YScPd (Pnma) by r²SCAN → Bader charge on Pd -2.82 e